Simulation summary

Compound  Space group  System  Method  Result
YSi2  C2/m  -  DFT-r2SCAN  N(E) within ~0.2 eV of EF 0.208 states/eV per atom; arithmetic mean of the Voigt and Reuss shear moduli 59.98 GPa; polycrystalline Young's modulus (Hill) 148.2 GPa; energy relative to the I41/amd phase -22.25 meV/atom; Hill-averaged Poisson ratio 0.235; vL (polycrystal) 6.538 km/s
Nb3Ru4In  R-3m  (0001) in-plane biaxial strain of +1.5%  DFT (LDA)  N(E) within ~0.2 eV of EF 1.123 states/eV per atom
tetra-auricupride (AuCu)  -  -  HLE17  N(E) within ~0.2 eV of EF 0.258 states/eV per atom; mean Fermi speed 13.46 10⁵ m/s
MnCr2SiSe6  R3  -  DFT (LDA)  N(E) within ~0.2 eV of EF 0.340 states/eV per atom; near-EF spin polarization 28.67 %; maximum site-projected spin moment 4.193 μ_B
Ce2O2Cl5  Cmmm  (010) in-plane biaxial strain of -2.25%  r2SCAN+D3(BJ)-ATM  N(E) within ~0.2 eV of EF 0.613 states/eV per atom; total energy per atom referenced to zero strain 12.47 meV/atom; average in-plane stress (tensile positive) -3.668 GPa
Ni3Au2CuSn2  Pm  -1.2% uniaxial strain along [100]  optPBE-vdW  N(E) within ~0.2 eV of EF 0.540 states/eV per atom
NbSiSe  P4/nmm  (001) in-plane biaxial strain of -0.8%  r2SCAN+D3(BJ)  N(E) within ~0.2 eV of EF 0.392 states/eV per atom; total energy per atom referenced to zero strain 2.090 meV/atom; average in-plane stress (tensile positive) -2.236 GPa
Au4MnTe4  I-42m  -  DFT-PBEsol  N(E) within ~0.2 eV of EF 0.416 states/eV per atom; near-EF spin polarization 28.87 %; arithmetic mean of the Voigt and Reuss shear moduli 6.14 GPa; polycrystalline Young's modulus (Hill) 17.83 GPa; second-order elastic constant C11 65.42 GPa; second-order elastic constant C12 51.43 GPa
Sc4In3S  Cmmm  -  DFT-r2SCAN  N(E) within ~0.2 eV of EF 0.549 states/eV per atom
FeCo4Zn5  P4/mmm  -  DFT-r2SCAN  N(E) within ~0.2 eV of EF 0.672 states/eV per atom; near-EF spin polarization -57.00 %; maximum site-projected spin moment 2.673 μ_B
Ga3Se2S  Immm  -  DFT-PBEsol  N(E) within ~0.2 eV of EF 0.384 states/eV per atom
Ta5Mo  Cmmm  external pressure of 8 GPa  DFT (LDA)  N(E) within ~0.2 eV of EF 1.097 states/eV per atom
Ti4PbSiN2  P2/m  -  WC  N(E) within ~0.2 eV of EF 0.751 states/eV per atom
1T-NbS2  -  -  LDA (VWN)  N(E) within ~0.2 eV of EF 0.609 states/eV per atom; mean Fermi speed 4.432 10⁵ m/s
Fe2ZrSi2  I4/mmm  -  DFT (LDA)  N(E) within ~0.2 eV of EF 0.810 states/eV per atom
BaMg5Au2  Immm  -  vdW-DF-C09  N(E) within ~0.2 eV of EF 0.572 states/eV per atom